DFT results

Ba2Ga4Al in P21/m by DFT-r2SCAN -> plasma frequency 2.64 eV, rms Fermi velocity 4.39 ×10⁵ m/s, resistivity times mean free path 33.5 ×10⁻¹⁶ Ω m², lowest plasma frequency 1.94 eV, highest plasma frequency 3.27 eV, resistivity times mean free path along best axis 24.2 ×10⁻¹⁶ Ω m²
lutetium lead hydride (LuPbH) in P-6m2 by DFT-r2SCAN -> plasma frequency 5.50 eV, rms Fermi velocity 10.3 ×10⁵ m/s, resistivity times mean free path 17.0 ×10⁻¹⁶ Ω m², lowest plasma frequency 2.55 eV, highest plasma frequency 6.49 eV, resistivity times mean free path along best axis 12.3 ×10⁻¹⁶ Ω m²
SrPtZn2Ga in Imm2 by DFT-r2SCAN -> plasma frequency 5.46 eV, rms Fermi velocity 7.82 ×10⁵ m/s, resistivity times mean free path 13.5 ×10⁻¹⁶ Ω m², lowest plasma frequency 4.63 eV, highest plasma frequency 5.98 eV, resistivity times mean free path along best axis 11.2 ×10⁻¹⁶ Ω m²
Ag12InAl3 intermetallic in P4/mmm by DFT-r2SCAN -> plasma frequency 7.80 eV, rms Fermi velocity 12.0 ×10⁵ m/s, resistivity times mean free path 10.1 ×10⁻¹⁶ Ω m², lowest plasma frequency 7.71 eV, highest plasma frequency 7.85 eV, resistivity times mean free path along best axis 9.91 ×10⁻¹⁶ Ω m²
MnAuAl2 in P4/mmm by DFT-r2SCAN -> plasma frequency 6.36 eV, rms Fermi velocity 8.22 ×10⁵ m/s, resistivity times mean free path 11.0 ×10⁻¹⁶ Ω m², lowest plasma frequency 6.10 eV, highest plasma frequency 6.84 eV, resistivity times mean free path along best axis 9.72 ×10⁻¹⁶ Ω m²
vanadium tungsten phosphide (VW3P8) in Cm by DFT-r2SCAN -> plasma frequency 2.09 eV, rms Fermi velocity 3.11 ×10⁵ m/s, resistivity times mean free path 39.3 ×10⁻¹⁶ Ω m², lowest plasma frequency 1.62 eV, highest plasma frequency 2.76 eV, resistivity times mean free path along best axis 25.0 ×10⁻¹⁶ Ω m²
zirconium diphosphide in Pnma by DFT-r2SCAN -> plasma frequency 2.25 eV, rms Fermi velocity 5.21 ×10⁵ m/s, resistivity times mean free path 54.0 ×10⁻¹⁶ Ω m², lowest plasma frequency 1.58 eV, highest plasma frequency 2.59 eV, resistivity times mean free path along best axis 39.1 ×10⁻¹⁶ Ω m²
ScPtZn3 intermetallic in P21/m by DFT-r2SCAN -> plasma frequency 3.19 eV, rms Fermi velocity 5.33 ×10⁵ m/s, resistivity times mean free path 29.6 ×10⁻¹⁶ Ω m², lowest plasma frequency 2.56 eV, highest plasma frequency 3.78 eV, resistivity times mean free path along best axis 24.2 ×10⁻¹⁶ Ω m²
Ba4In3Ga intermetallic in Pmm2 by DFT-r2SCAN -> plasma frequency 0.95 eV, rms Fermi velocity 2.08 ×10⁵ m/s, resistivity times mean free path 123 ×10⁻¹⁶ Ω m², lowest plasma frequency 0.71 eV, highest plasma frequency 1.20 eV, resistivity times mean free path along best axis 77.4 ×10⁻¹⁶ Ω m²
AuGeP2 in I-42d by DFT-r2SCAN -> plasma frequency 3.90 eV, rms Fermi velocity 4.92 ×10⁵ m/s, resistivity times mean free path 18.2 ×10⁻¹⁶ Ω m², lowest plasma frequency 3.86 eV, highest plasma frequency 3.98 eV, resistivity times mean free path along best axis 18.0 ×10⁻¹⁶ Ω m²
Hf4NiCu in P4/mmm by DFT-r2SCAN -> plasma frequency 3.43 eV, rms Fermi velocity 3.63 ×10⁵ m/s, resistivity times mean free path 18.2 ×10⁻¹⁶ Ω m², lowest plasma frequency 2.85 eV, highest plasma frequency 3.69 eV, resistivity times mean free path along best axis 15.1 ×10⁻¹⁶ Ω m²
CuNiTeO6 in P42nm by r2SCAN+U -> plasma frequency 0.30 eV, rms Fermi velocity 1.11 ×10⁵ m/s, resistivity times mean free path 689 ×10⁻¹⁶ Ω m², lowest plasma frequency 0.29 eV, highest plasma frequency 0.31 eV, resistivity times mean free path along best axis 635 ×10⁻¹⁶ Ω m²
PdRh2Se4 in C2/m by DFT-r2SCAN -> plasma frequency 3.22 eV, rms Fermi velocity 3.82 ×10⁵ m/s, resistivity times mean free path 19.7 ×10⁻¹⁶ Ω m², lowest plasma frequency 2.67 eV, highest plasma frequency 3.59 eV, resistivity times mean free path along best axis 16.4 ×10⁻¹⁶ Ω m²
zirconium technetium antimonide (ZrTcSb) in I4/mmm by DFT-r2SCAN -> plasma frequency 3.68 eV, rms Fermi velocity 3.89 ×10⁵ m/s, resistivity times mean free path 15.4 ×10⁻¹⁶ Ω m², lowest plasma frequency 2.42 eV, highest plasma frequency 4.17 eV, resistivity times mean free path along best axis 12.1 ×10⁻¹⁶ Ω m²
ScGe3 in Cmcm by DFT-r2SCAN -> plasma frequency 5.31 eV, rms Fermi velocity 7.96 ×10⁵ m/s, resistivity times mean free path 14.9 ×10⁻¹⁶ Ω m², lowest plasma frequency 3.44 eV, highest plasma frequency 6.16 eV, resistivity times mean free path along best axis 11.6 ×10⁻¹⁶ Ω m²
plutonium lead hydride (Pu3PbH) in Pm-3m by DFT-r2SCAN -> plasma frequency 1.61 eV, rms Fermi velocity 0.85 ×10⁵ m/s, resistivity times mean free path 29.8 ×10⁻¹⁶ Ω m², spin polarisation of current -48 %
Zr3Zn2 intermetallic in P42/mnm by DFT-r2SCAN -> plasma frequency 2.15 eV, rms Fermi velocity 1.94 ×10⁵ m/s, resistivity times mean free path 22.6 ×10⁻¹⁶ Ω m², lowest plasma frequency 1.90 eV, highest plasma frequency 2.58 eV, resistivity times mean free path along best axis 16.2 ×10⁻¹⁶ Ω m²
FeCo2Ir intermetallic in Fm-3m by DFT-r2SCAN -> plasma frequency 6.63 eV, rms Fermi velocity 5.01 ×10⁵ m/s, resistivity times mean free path 6.69 ×10⁻¹⁶ Ω m², spin polarisation of current 21 %
palladium indium telluride (Pd5InTe) in P4/mmm by DFT-r2SCAN -> plasma frequency 3.55 eV, rms Fermi velocity 4.49 ×10⁵ m/s, resistivity times mean free path 19.7 ×10⁻¹⁶ Ω m², lowest plasma frequency 3.46 eV, highest plasma frequency 3.72 eV, resistivity times mean free path along best axis 19.4 ×10⁻¹⁶ Ω m²
titanium niobium nitride (Ti3NbN) in Pm-3m by DFT-r2SCAN -> plasma frequency 4.47 eV, rms Fermi velocity 4.52 ×10⁵ m/s, resistivity times mean free path 11.4 ×10⁻¹⁶ Ω m²
niobium tungsten silicide (Nb2W4Si5) in Ibam by DFT-r2SCAN -> plasma frequency 2.91 eV, rms Fermi velocity 2.90 ×10⁵ m/s, resistivity times mean free path 18.0 ×10⁻¹⁶ Ω m², lowest plasma frequency 1.94 eV, highest plasma frequency 3.72 eV, resistivity times mean free path along best axis 11.9 ×10⁻¹⁶ Ω m²
Pd7Sn in Fm-3m by DFT-r2SCAN -> plasma frequency 3.54 eV, rms Fermi velocity 2.67 ×10⁵ m/s, resistivity times mean free path 12.2 ×10⁻¹⁶ Ω m²
lanthanum nickel palladium antimonide (La2NiPd3Sb4) in P-4m2 by DFT-r2SCAN -> plasma frequency 3.68 eV, rms Fermi velocity 5.55 ×10⁵ m/s, resistivity times mean free path 21.4 ×10⁻¹⁶ Ω m², lowest plasma frequency 2.82 eV, highest plasma frequency 4.04 eV, resistivity times mean free path along best axis 17.7 ×10⁻¹⁶ Ω m²
HfCr2Al4 intermetallic in I4/mmm by DFT-r2SCAN -> plasma frequency 1.11 eV, rms Fermi velocity 2.13 ×10⁵ m/s, resistivity times mean free path 89.8 ×10⁻¹⁶ Ω m², lowest plasma frequency 0.99 eV, highest plasma frequency 1.17 eV, resistivity times mean free path along best axis 86.4 ×10⁻¹⁶ Ω m²
Y3Pd7Ag2 intermetallic in R-3m by DFT-r2SCAN -> plasma frequency 3.06 eV, rms Fermi velocity 4.06 ×10⁵ m/s, resistivity times mean free path 23.1 ×10⁻¹⁶ Ω m², lowest plasma frequency 2.89 eV, highest plasma frequency 3.37 eV, resistivity times mean free path along best axis 18.9 ×10⁻¹⁶ Ω m²
cobalt platinum germanide (CoPtGe4) in R-3m by DFT-r2SCAN -> plasma frequency 4.81 eV, rms Fermi velocity 7.96 ×10⁵ m/s, resistivity times mean free path 17.7 ×10⁻¹⁶ Ω m², lowest plasma frequency 4.38 eV, highest plasma frequency 5.01 eV, resistivity times mean free path along best axis 16.7 ×10⁻¹⁶ Ω m²
V5Zn2Ga2 intermetallic in C2/m by DFT-r2SCAN -> plasma frequency 2.07 eV, rms Fermi velocity 1.92 ×10⁵ m/s, resistivity times mean free path 24.3 ×10⁻¹⁶ Ω m², lowest plasma frequency 1.34 eV, highest plasma frequency 2.74 eV, resistivity times mean free path along best axis 14.7 ×10⁻¹⁶ Ω m²
BaPdSi4 in C2/m by DFT-r2SCAN -> plasma frequency 2.64 eV, rms Fermi velocity 6.11 ×10⁵ m/s, resistivity times mean free path 45.1 ×10⁻¹⁶ Ω m², lowest plasma frequency 1.61 eV, highest plasma frequency 3.12 eV, resistivity times mean free path along best axis 34.1 ×10⁻¹⁶ Ω m²
palladium diarsenide in Pnnm by DFT-r2SCAN -> plasma frequency 3.46 eV, rms Fermi velocity 5.85 ×10⁵ m/s, resistivity times mean free path 25.9 ×10⁻¹⁶ Ω m², lowest plasma frequency 3.11 eV, highest plasma frequency 3.68 eV, resistivity times mean free path along best axis 23.1 ×10⁻¹⁶ Ω m²
MgZn3Al intermetallic in P21/m by DFT-r2SCAN -> plasma frequency 6.42 eV, rms Fermi velocity 10.1 ×10⁵ m/s, resistivity times mean free path 12.8 ×10⁻¹⁶ Ω m², lowest plasma frequency 5.95 eV, highest plasma frequency 7.08 eV, resistivity times mean free path along best axis 11.3 ×10⁻¹⁶ Ω m²
silver nickel selenide (AgNi4Se8) in F-43m by DFT-r2SCAN -> plasma frequency 2.53 eV, rms Fermi velocity 2.98 ×10⁵ m/s, resistivity times mean free path 24.1 ×10⁻¹⁶ Ω m²
lanthanum nickel germanide (La2Ni2Ge) in Immm by DFT-r2SCAN -> plasma frequency 2.51 eV, rms Fermi velocity 3.80 ×10⁵ m/s, resistivity times mean free path 31.5 ×10⁻¹⁶ Ω m², lowest plasma frequency 2.35 eV, highest plasma frequency 2.77 eV, resistivity times mean free path along best axis 27.9 ×10⁻¹⁶ Ω m²